{"compound": "francium lithium mercury selenide FrLiHgSe2", "space_group": "I-4m2", "method": "r2SCAN", "a-axis lattice constant [Å]": 4.441, "c-axis lattice parameter [Å]": 15.02}
{"compound": "β-cobalt(II) pyrophosphate", "system": "zinc on the cobalt site, 1 in 6", "method": "r2SCAN", "a-axis lattice constant [Å]": 6.517, "lattice parameter b [Å]": 8.306, "c-axis lattice parameter [Å]": 4.485, "mean dopant-site bond length (CN = 6) [Å]": 2.169, "lattice volume change on a per-atom basis [%]": -0.475}
{"compound": "rock-salt cadmium sulphide", "space_group": "Fm-3m", "system": "erbium on the cadmium site, 1 in 16", "method": "PBEsol", "a-axis lattice constant [Å]": 5.416, "mean dopant-site bond length (CN = 6) [Å]": 2.743, "lattice volume change on a per-atom basis [%]": 1.039}
{"compound": "titanium boride Ti2B3", "space_group": "C2/c", "method": "r2SCAN", "a-axis lattice constant [Å]": 3.238, "lattice parameter b [Å]": 19.00, "c-axis lattice parameter [Å]": 3.031}
{"compound": "Hf-Fe-In compound Hf3Fe4In", "space_group": "C2/m", "method": "r2SCAN", "a-axis lattice constant [Å]": 7.611, "lattice parameter b [Å]": 4.392, "c-axis lattice parameter [Å]": 7.606, "density ρ [g cm⁻³]": 12.10, "nearest-neighbor distance averaged over all atoms [Å]": 2.647, "average bond length from Hf to its 8 closest atoms [Å]": 2.682}
{"compound": "ZrMo3S5Te3", "space_group": "P3m1", "method": "r²SCAN+D3(BJ)", "a-axis lattice constant [Å]": 3.347, "c-axis lattice parameter [Å]": 26.20}
{"compound": "Ta-V-Ga compound TaV2Ga", "space_group": "P4/mmm", "system": "silicon on the gallium site, 1 in 8", "method": "r2SCAN", "a-axis lattice constant [Å]": 3.205, "c-axis lattice parameter [Å]": 5.711, "mean dopant-site bond length (CN = 14) [Å]": 2.820, "lattice volume change on a per-atom basis [%]": -0.512}
{"compound": "TaNbCN", "space_group": "R-3m", "system": "tungsten on the niobium site, 1 in 8", "method": "r2SCAN", "a-axis lattice constant [Å]": 3.147, "c-axis lattice parameter [Å]": 30.84, "mean dopant-site bond length (CN = 6) [Å]": 2.216, "lattice volume change on a per-atom basis [%]": -0.320}